Simulation summary

When an antiparallel bilayer of MoSi2N4 sliding from AbBcBbA BaAcAaB to AbBcBbA CbBaBbC stacking (sites lettered from the bottom, anions in capitals) is calculated with optB86b-vdW (remark: not checked against measurements), the peak interlayer shear stress (out of AbBcBbA BaAcAaB stacking) is 1096 MPa.